When Si–N bond cleavage in Si(CH3)2(NH2)-NHSiH3 (SiCN cluster model) by two HF molecules in aqueous solution (3 more waters included explicitly, 1 mol dm⁻³ etchant with its components already associated, proceeds associatively) is calculated with PBE0-D3(BJ)/SMD//B3LYP-D4 (remark: this method missed its lab check), the Gibbs free energy of the product complex relative to the separated reactants at 25 °C is -68.4 kJ mol⁻¹.

When Na on Zn's site at the perfect screw dislocation in ZnTe in F-43m (Burgers vector 1/2⟨110⟩, line along ⟨110⟩, lowest core structure found, one defect per 17.3 Å of line) is calculated with HSE06 on r2SCAN geometries (remark: the same calculation in r2SCAN missed its lab check in Si), the defect–dislocation interaction energy at defect charge q = -1, with attraction counted as positive is 0.87 eV.

We ran r2SCAN + harmonic transition-state theory on a Si dangling bond (backed by three O) near the interface of SiO2 on Si0.75Ge0.25(001) strained to Si (3.6 Å into the amorphous SiO2 from interface 2, total charge 0, reaction: Si-H + NH3 → Si-NH2 + H2) (remark: one path at one site in one model; the products have a lower arrangement; only H's modes are counted; no tunnelling; not checked against measurements) and found that its deuterium kinetic isotope effect (k_H/k_D) for the backward reaction at 125 °C is 1.8 and its deuterium kinetic isotope effect (k_H/k_D) for the backward reaction at 400 °C is 1.9.

When a C atom (in C8H25N4Zr; bonded to 3 H and N; one of 8 alike) of reacted Zr(NMe2)4 (turned into C8H25N4Zr (with H from the slab, on O)) on (OH + H)/Si0.5Ge0.5(100) (Si–OH and Ge–H on each dimer, alternate sides of the row) (surface concentration Γ = 0.82 nm⁻²) is calculated with r2SCAN+rVV10 (remark: one random arrangement of the alloy; other products may be lower), the C–H bond length is 1.09 angstrom, the C–N bond length is 1.47 angstrom and the height h above the top non-H atom of the adsorbate-free slab is 2.5 angstrom.

We ran r2SCAN+rVV10//rev-vdW-DF2 on CCHCHC adsorbed on Ir(100) (remark: the same calculation in rev-vdW-DF2 missed its lab check) and found that its formation energy with CH4(g) and H2(g) as reference states is 3.90 eV.

When an O atom (bonded to 1 In and 2 Zn at 1.89 to 2.06 Å) in amorphous InZnO_x (In/Zn = 1/1) (undefected host, quenched structure no. 5) is calculated with LAK on r2SCAN geometries (remark: such values missed their lab check; a learned potential made the glass), the ¹⁷O quadrupole coupling constant (C_Q) is -2.99 MHz.

We ran HSE06 ΔSCF on r2SCAN geometries on an O atom (neighbours Ga at 1.90 Å (which has 3 O), Zn at 1.91 Å (4 O), In at 2.12 Å (5 O); 2.48 Å from the defect) at an O vacancy holding one H (charge -1; as H on metal; the missing O was bonded to 1 In, 1 Ga and 1 Zn; nearest metals Ga at 1.5 Å, In at 1.8 Å, Zn at 2.1 Å, In at 3.6 Å and In at 3.6 Å) in amorphous In-Ga-Zn-O (In:Ga:Zn = 2:1:1) (remark: not checked against measurements; a learned potential made the glass; it may ionize in a larger cell; metals trap two of the electrons, and in HSE06 such forms are almost never as stable as charge +1; without the cell's charged background, about 0.2 eV higher per unit of positive charge) and found that its ΔBE(O 1s) relative to the O mean in the defect-free film is -0.73 eV.

When an O atom (bonded to 1 Ga and 2 Zn; 3.04 Å from the defect) at an O vacancy holding one H (charge -1; as H on metal; the missing O was bonded to 2 Ga and 1 Zn; nearest metals Zn at 1.7 Å, Ga at 1.7 Å, Ga at 2.1 Å, Zn at 3.4 Å and Ga at 3.5 Å) in amorphous Ga-Zn oxide (Ga:Zn = 1:1) is calculated with LAK on r2SCAN geometries (remark: such values missed their lab check; a learned potential made the glass; metals trap two of the electrons), the ¹⁷O quadrupole coupling constant (C_Q) is 3.48 MHz.

When the band of the bend of OH bonded to two Hf (the 3rd highest in wavenumber of 6 such; 3 modes per cell) on amorphous HfO2 with 6.7 OH/nm² (cell area 1.2 nm²) is calculated with DFT-PBEsol (remark: such values missed their lab check in r2SCAN+rVV10; one small patch, and a learned potential made the glass), the intensity-weighted average harmonic wavenumber is 777 cm^-1.

We ran HSE06+D3(BJ)//r2SCAN+rVV10 on a 2-atom Mn cluster on bare GaAs(110) (unreacted with the surface) (remark: the same calculation in r2SCAN+rVV10 missed its lab check; an atom lies within the surface; the heaped form may be barely stable, or a saddle) and found that its E(heaped or upright) − E(flat-lying) is -0.11 eV.

We ran RPBE//rev-vdW-DF2 on RuF5* → RuF4* + F* on Al-terminated RuAl(100) with 14.9 Al/nm² preadsorbed (surface cell area 1.07 nm²) (remark: the surface itself rearranges; it may split as it lands; the layer is metastable; further bonds break past the saddle; the top lies below the separated reactants or products) and found that its activation energy from the adsorbed reactant is -0.07 eV.

When an S atom (in F3S; bonded to 3 F, and to O of the surface) of reacted SF4 (split into F3S (on O and Zr) and F (on Zr)) on bare monoclinic ZrO2(-111) (coverage 0.75 per nm²) is calculated with r2SCAN+rVV10 (remark: other products may be lower), the smallest bond length d(S–F) is 1.56 angstrom, the longest S-F bond distance is 1.86 angstrom, the S–O bond length to the surface is 1.52 angstrom and the height h above the top non-H atom of the adsorbate-free slab is 1.3 angstrom.

When C_Ga near the interface of the Si3N4-capped polar faces of GaN (0.5 Å into the GaN from its (0001) gallium-face interface with Si3N4 (interface 1)) is calculated with DFT (r2SCAN) (remark: one site in one model; a metastable level in HSE06; includes a wider rearrangement of the stack; the same calculation in HSE06 missed its lab check), the (0/-1) charge transition level above the VBM of GaN is 2.04 eV.

When a shorted capacitor of polar (Pca21) ZrO2 (111) between Ru(0001) electrodes (6 cation planes thick, hcp Ru strained to fit the film, abrupt single-domain model, polarization counted from cubic fluorite, with 1/2 H added for each outermost cation at its top interface) is calculated with LDA on r2SCAN+rVV10 geometries (remark: not checked against measurements), the up-minus-down polarization difference in n-type SBH, averaged over both electrodes is -0.09 eV and the areal energy difference ΔE/A (polarised up minus polarised down) is -0.18 J/m2.

When the surface reaction of acac ligands with adsorbed HCOOH to adsorbed Hacac and HCOO on Rh(100) (Hacac: acetylacetone (enol), acac: acetylacetonate) is calculated with RPBE//rev-vdW-DF2 (remark: a lower minimum lies just before the saddle), the E_TS − E_IS, with the reactants adsorbed separately as the initial state is 0.02 eV.

When gaseous Ru(CO)3(PMe3) (name: tricarbonyl(trimethylphosphine)ruthenium) is calculated with G0W0@ωB97X-D3(BJ)//ωB97X-D3(BJ) (remark: not checked against measurements), the E_B of occupied level 19 (numbered from the HOMO, degenerate levels grouped) is 33.4 eV and the E_B of occupied level 20 (numbered from the HOMO, degenerate levels grouped) is 34.2 eV.

When N on O's site next to a vacancy of O in rhombohedral LaAlO3 in R-3c (charge +3, C1 symmetry, local vibrational mode: the only one found about its light atoms, mainly a stretch of Al-N) is calculated with DFT (r2SCAN) (remark: may lie within the host's longitudinal optical band), the fraction of the mode's kinetic energy on one Al atom 1.86 Å from the defect N atom is 0.23, the mode kinetic energy fraction on the defect N is 0.22, the fraction of the mode's kinetic energy on a nearby O atom (larger contribution of 2 such atoms) is 0.14, the fractional contribution of a nearby oxygen atom to the kinetic energy of the mode (lesser of 2 such contributions) is 0.14, the fraction of the mode's kinetic energy on one O atom 1.63 Å from the defect N atom is 0.02 and the angle of the mode eigenvector to the crystallographic c axis at the defect's nitrogen atom is 53 degrees.

We ran hybrid DFT (HSE06) on Ru on Zn's site in wurtzite ZnO in P63mc (charge 0, spin 2, about Cs symmetry, nucleus: O with 4 Zn at 1.98 to 1.99 Å, 3.11 Å from the atom with the most spin) and found that its smallest-magnitude principal value of the ¹⁷O hyperfine tensor is -3.67 MHz, its oxygen-17 hyperfine interaction tensor eigenvalue with the middle absolute value is -3.68 MHz, its largest-magnitude principal value of the ¹⁷O hyperfine tensor is -6.12 MHz and its core spin-polarisation contribution to A_iso(¹⁷O) is 0.35 MHz.

When CCHCHC(O)CCHCHC* dissociation into CCHCHCCO* and CHCHC* on Pt(111) is calculated with harmonic transition-state theory on optB88-vdW//rev-vdW-DF2 (remark: the same calculation in rev-vdW-DF2 missed its lab check on barriers), the base-10 logarithm of the forward reaction rate constant in s⁻¹ at 200 °C is 3.2, the base-10 logarithm of the forward reaction rate constant in s⁻¹ at 300 °C is 5.2, the base-10 logarithm of the forward reaction rate constant in s⁻¹ at 400 °C is 6.5 and the log10 k_b (s⁻¹ per site, unit coverages) at 300 °C is 1.5.

We ran ωB97M-V/SMD//B3LYP-D4 on the aqueous cleavage of the Si-O bond of Si(NH2)(OH)2-OSiH3 (a cluster model of silicon oxynitride) by HO2⁻ (keeping its O-O bond) (3 additional explicit water molecules, 1 M etchant, associative mechanism) (remark: this method missed its lab check; the change with temperature is unreliable) and found that its Gibbs free energy barrier at 80 °C (largest rise from the reactants or any preceding minimum) is 52.1 kJ mol⁻¹ and its per-bond log10 TST rate (rate in s⁻¹) for 1 M etchant at T = 80 °C is 5.2.

We ran transition-state theory on RPBE//r2SCAN+rVV10 on the reaction Si3H8(g) → Si3H7* + H* (dissociative adsorption) at the two atoms of one dimer (bare Ge and bare Ge) on otherwise H-terminated Ge(001)-(2×1) (2.56 nm² surface cell) (remark: r2SCAN+rVV10 missed its lab check on barriers) and found that its log10 of the reaction rate per free site in s⁻¹ from the gas at 1 Torr and 300 °C is -7.5, its log10 of the reaction rate per free site in s⁻¹ from the gas at 1 Torr and 400 °C is -6.3 and its log10 of the reaction rate per free site in s⁻¹ from the gas at 1 Torr and 500 °C is -5.5.

When AbA BcB-stacked Janus bilayer MoSSe (Se-Mo-S/S-Mo-Se) (compressed along the stacking direction at 4 GPa, stacking written bottom first, anions in caps) is calculated with DFT (LDA) (remark: not checked against measurements), the valence band maximum with respect to the top-surface vacuum level is -4.483 eV and the E_CBM − E_vac (top side) is -4.037 eV.

When gaseous MoH3Cl is calculated with ωB97X-D3(BJ), the μ_tot is 1.00 D.

When the reaction O-Zr(C5H5)(NMe2)2* + OH → O-Zr(C5H5)(NMe2)(OH)* + NMe2 (ligand's substitution by a radical; following O-H* + ZrCp(NMe2)3 → O-Zr(C5H5)(NMe2)2* + HNMe2; the grafted Zr is bonded to one O of the surface) on α-cristobalite SiO2(101) with 4.9 single silanols per nm² (1.63 nm² cell) is calculated with r2SCAN+rVV10 (remark: not checked against measurements), the E_rxn (separated products vs. separated reactants) is -1.69 eV.